Calculated properties

InAlP2 [P-4m2], interstitial Ti by r2SCAN (remark: this charge state isn't settled) -> minimum Ti–P interatomic distance in charge state -1 2.58 Å